Simulation summary

compound & space group & functional & remark & energy of mixing from ScCuPb and ScMnPb in the P-62m structure [meV/atom] \\
\hline
Sc3Mn2CuPb3 & Amm2 & N12 & doubtful: it includes the strain energy of another functional's geometry & 32.61 \\